Calculated properties

crystal, space group, case, method, net spin moment [μ_B/atom]
Co3Cu(111) surface, Pm-3m, thickness t = 4.1 Å, PW91, 1.34